Simulation summary

* MgCu2In (P4/mmm): rev-vdW-DF2 volume 16.1 Å³ per atom
* rutile germanium oxide (P42/mnm), +2% uniaxial strain along [001]: GW (G0W0@HSE06) calculated band gap 4.49 eV; vs lab value: unstrained GeO2 (rutile, P42/mnm): optical gap 5.35 eV (direct-allowed transition)
* BaMnWO6 (P312), +2% uniaxial strain along [11-20]: PBEsol+U magnetic moment 0.33 μB per atom
* Cs2NaLuI6 (Fm-3m): PBEsol formation energy -1.61 eV per atom
* AgAlSnTe3S (P1): r2SCAN mean distance from S to its 3 nearest neighbours 2.439 Å
* SrNiSiN (P4/nmm), on the lattice of SrNiGeN: r2SCAN (remark: doubtful) density of states within about 0.2 eV of the Fermi level 0.290 states/eV per atom
* Pb4SSe2Te (P-4m2): GAM (remark: doubtful) electron effective mass 0.52 electron masses
* Cs4Au4Se2TeS (Imm2): r2SCAN volume 37.6 Å³ per atom